Simulation summary

## Cu2Co (I4/mmm, tetragonal)
r2SCAN meta-GGA results
calculated bandgap energy: 0.0 eV

## Cu5Mo (P-62m, hexagonal)
TM results
formation energy per atom: 0.2 eV per atom

## Sn2CoFe4 (R-3m, rhombohedral), at 3 GPa
SCAN+rVV10 results
calculated bandgap energy: 0.0 eV

## Zn2NaCsP2 (P4mm, tetragonal)
HSE06 hybrid DFT results
calculated bandgap energy: 1.2 eV

## PdNb2Se6 (C2/m), +1.5% biaxial strain in the (100) plane
rev-vdW-DF2 results
mean atomic volume: 22 Å³ per atom

## GaZr3C (Pm-3m, cubic)
MS-B86bl results
calculated bandgap energy: 0.0 eV

## Pb2IrLa (Cmcm, orthorhombic)
PET-OMat-S (machine-learned potential) results
remark: without LO-TO splitting
highest-frequency Γ mode without LO–TO splitting: 165 1/cm

## ZrMnO3 (R3c, rhombohedral), +0.75% biaxial strain in the (0001) plane
DFT-LDA results
calculated direct gap Eg,dir: 2.019 eV

## Ta2PtTe5Se (Cm, monoclinic)
rVV10 results
mean atomic volume: 28 Å³ per atom

## TlFeO3 (R-3, rhombohedral), +0.75% shear strain between [1-100] and [11-20]
PBEsol+DMFT results
highest long-lived on-site d-electron moment in the paramagnetic (PM) phase: 2.820 Bohr magnetons
largest unscreened (instantaneous) d-shell local moment: 3.093 Bohr magnetons

## Ga4CuIrBa2 (Amm2, orthorhombic)
PET-MAD-S 1.6 (machine-learned potential) results
lowest optical-branch frequency at the BZ center (negative for an imaginary mode): 53.62 1/cm

## Nb2Ru2C3 (C2/m, monoclinic), +2% biaxial strain in the (010) plane, other dimensions held
PET-OMat-S (machine-learned potential) results
strain energy: 11.28 meV/atom
avg. in-plane stress (+ = tension): 7.131 GPa

## delafossite CuYO2 (R-3m, rhombohedral), +2.4% biaxial strain in the (10-10) plane
PET-OMAD-S (machine-learned potential) results
strain energy: 13.71 meV/atom
avg. in-plane stress (+ = tension): 5.806 GPa

## Li5PTe (P4/mmm, tetragonal)
DFT (PBEsol) results
static dielectric constant: 22

## NbNaSe2 (P-6m2, hexagonal)
DFT (PBEsol) results
lowest optical-branch frequency at the BZ center (negative for an imaginary mode): 126.2 1/cm

## AlBN2 (P3m1, trigonal), -0.75% biaxial strain in the (0001) plane
DFT (PBEsol) results
strain energy: 1.731 meV/atom
avg. in-plane stress (+ = tension): -4.318 GPa

## EuLi2GeS4 (I-42m, tetragonal)
DFT (PBEsol) results
magnetization M: 0.9 μB/atom

## Cu2Y2S (P-6m2, hexagonal)
PET-OMat-S (machine-learned potential) results
formation energy per atom: -0.9 eV per atom

## CuCoO4 (I4_1md, tetragonal), on the lattice of IrCuO4
rev-vdW-DF2 results
magnetization M: 0.4 μB/atom

## Au3Mn2 (I4/mmm, tetragonal), +1% biaxial strain in the (001) plane
MACE-MPA-0 (machine-learned potential) results
strain energy: 0.849 meV/atom
avg. in-plane stress (+ = tension): 0.826 GPa

## WZr2Ge6 (C222, orthorhombic)
HSEsol results
DOS near EF (about ±0.2 eV): 0.195 states/eV per atom

## Ga5NPAs3 (Imm2, orthorhombic)
TASK results
mh* (harmonic average over directions): 0.185 mₑ

## Ta3CoNi2Si3 (P3m1)
BLYP results
remark: doubtful: the average over energy may be far from the value at the Fermi level itself, and can even change the other way
DOS near EF (about ±0.2 eV): 0.484 states/eV per atom

## Zn5AgIr2 (I4/mmm, tetragonal), +1% uniaxial strain along [100]
DFT (PBEsol) results
mean atomic volume: 14 Å³ per atom

## Cu3AsS4 (Amm2)
DFT (PBEsol) results
remark: doubtful: it relaxed to a cell whose proportions differ from the given one's by over 8%
DOS near EF (about ±0.4 eV): 0.523 states/eV per atom
total energy with respect to the I-42m-ordered phase: 70.48 meV/atom

## Ru4NbTa3 (I4/mmm, tetragonal), +0.8% uniaxial strain along [110]
DFT (PBEsol) results
calculated bandgap energy: 0.0 eV

## BaSrZn6In (P3m1)
r2SCAN meta-GGA results
mean atomic volume: 22 Å³ per atom

## Ni5GaSi (P4/mmm)
r2SCAN meta-GGA results
DOS near EF (about ±0.2 eV): 0.926 states/eV per atom

## CdSn4S5 (I4/mmm)
DFT (PBEsol) results
calculated bandgap energy: 0.0 eV

## Ga6Au3Pd (P3m1, trigonal)
DFT (PBEsol) results
formation energy per atom: -0.3 eV per atom

## FeAlO3 (R3c, rhombohedral)
GAM results
remark: not the ground state
largest single-site spin moment (m_max): 4.024 Bohr magnetons

## MoGeO4 (P-421m)
vdW-DF-cx results
DOS near EF (about ±0.4 eV): 0.367 states/eV per atom
near-EF spin polarization: 12.68 %
largest single-site spin moment (m_max): 1.202 Bohr magnetons